{"compound": "monoclinic ZrO2", "system": "Si incorporated on the Zr sublattice adjacent to Ti incorporated on the Zr sublattice (Si_Zr–Ti_Zr), charge +1, spin 1/2, about C1 symmetry, nucleus: Zr with 7 O at 2.02 to 2.46 Å, 2.12 Å from the atom with the most spin", "method": "r2SCAN on HSE06 geometries", "remark": "a lower, rearranged state exists; the isotropic part lacks core polarization; in a test radical the isotropic part was over 25% off the all-electron value", "anisotropic component (A∥ − A_iso)/2 of the ⁹¹Zr hyperfine tensor [MHz]": 0.68}
{"compound": "ordered Hf0.5Zr0.5O2", "space_group": "Pc, #7", "system": "Ga incorporated on the Hf sublattice adjacent to a vacant O site (Ga_Hf–Va_O), polar orthorhombic phase, Hf and Zr in alternate (001) planes, charge +2, spin 1/2, on the O site with 2 Hf and 1 Zr at a mean 2.11 Å, about C1 symmetry, nucleus: Zr with 7 O at 2.02 to 2.32 Å, 2.32 Å from the atom with the most spin", "method": "HSE06", "remark": "the isotropic part lacks core polarization", "anisotropic component (A∥ − A_iso)/2 of the ⁹¹Zr hyperfine tensor [MHz]": 0.44}